First-principles data

| crystal | symmetry | system | functional | remark | result |
|---|---|---|---|---|---|
| PtNiAl2 | P4/mmm | P4/mmm-ordered, unlike-pair fraction 67% | PET-OMat-S (machine-learned potential) | - | volume 14 Å³ per atom |
| Li5NBr2 | Immm | - | PBEsol | - | calculated band gap 2.2 eV |
| AgAs2BiSe6 | - | nanosheet | revTPSS | - | calculated band gap 0.9 eV |
| Co2Pt2Ni | Imm2 | biaxially strained by -0.75% in the (001) plane | CHGNet 0.3.0 (machine-learned potential) | - | volume 13 Å³ per atom |
| chalcopyrite AgAlS2 | I-42d | - | GLLB-SC | - | electron effective mass 0.25 electron masses |
| NbMoPt6 | P4/mmm | -1.5% biaxial strain in the (001) plane | PBEsol | - | volume 15 Å³ per atom |
| Nb3WAl2C2 | P3m1 | - | PBEsol | without LO-TO splitting | highest zone-center phonon 666 cm⁻¹ |
| CaMnIrGe2 | I-4m2 | - | LDA | - | density of states within about 0.2 eV of the Fermi level 0.452 states/eV per atom; spin polarisation near the Fermi level -27.53 %; shear modulus (Hill average) 59.87 GPa; Young's modulus (Hill average) 154.9 GPa; elastic constant C11 197.5 GPa; elastic constant C12 82.05 GPa |
| Ta8Co2AlGa | P422 | -1% biaxial strain in the (001) plane | HSE06 | - | volume 16 Å³ per atom |
| Ag4Pt4Bi | I4/mmm | - | PET-OMat-S (machine-learned potential) | - | bulk modulus 125 GPa |
| SrAu2Ga2 | P4/nmm | 4 GPa | r2SCAN | - | lattice constant a 4.432 Å; lattice constant c 10.39 Å; density 10.11 g/cm³; mean distance to the nearest neighbour 2.719 Å; shortest distance from Au to its first shell of neighbours 2.524 Å; longest distance from Au to its first shell of neighbours 2.590 Å |
| C6H8N2O2 | P2_1/c | 8 GPa | HSE06+D3(BJ) | without LO-TO splitting | highest zone-center phonon 3270 cm⁻¹ |